DFT results

formula & symmetry & system & method & remark & result \\
\hline
magnesium zirconium nitride (MgZr$_3$N) & Pmmm & -2.4% uniaxial strain along [100] & PET-OMAD-S (machine-learned potential) & - & elastic strain energy 5.294 meV/atom; σ (uniaxial, tension positive) -3.800 GPa \\
thallium indium sulfide (TlInS) & Cmcm & -2.4% biaxial strain in the (001) plane, other dimensions held & DFT (LDA) & - & density of states within about 0.2 eV of the Fermi energy 0.194 states/eV per atom; elastic strain energy 10.54 meV/atom; mean biaxial stress (tension positive) -2.949 GPa \\
CN2OS2 & P212121 & - & GW (G0W0 from PBEsol) & - & calculated band gap 4.56 eV \\
Y$_2$ZnIn intermetallic & P4/mmm & - & MACE-MPA-0 (machine-learned potential) & without LO-TO splitting & highest-frequency Γ mode without LO–TO splitting 137 cm⁻¹ \\
Al$_3$As$_2$Sb & I$\bar{4}$m2 & - & rSCAN & - & calculated lowest direct bandgap 1.579 eV \\
BaFeAsO$_6$ & P312 & - & DFT-PBEsol & not the ground state & ΔE$_f$ -1.76 eV atom⁻¹ \\
Sn$_3$SeS$_5$ & P3m1 & - & HSE06+D3(BJ) & - & volume 22.2 A^3/atom \\
TaFeNiAl intermetallic & I$\bar{4}$m2 & - & DFT-r2SCAN & - & density of states within about 0.4 eV of the Fermi energy 0.302 states/eV per atom; spin polarisation in the vicinity of the Fermi level 44.38 %; max. atomic spin moment m$_s$ 1.426 μ_B \\
scandium tantalum oxide (Sc$_3$TaO$_7$) & C222$_1$ & - & SevenNet-l3i5 (machine-learned potential) & without LO-TO splitting & highest-frequency Γ mode without LO–TO splitting 911 cm⁻¹ \\
Ti$_2$Ru$_3$RhAl$_2$ intermetallic & I$\bar{4}$m2 & - & PBEsol+DMFT & - & calculated band gap 0.00 eV \\
rubidium sodium lithium bromide (Rb$_2$NaLiBr$_4$) & P4mm & - & PET-MAD-S 1.6 (machine-learned potential) & - & volume 33.8 A^3/atom \\
Al3P2As & P63mc & - & vdW-DF2 & - & ΔE$_f$ -0.83 eV atom⁻¹ \\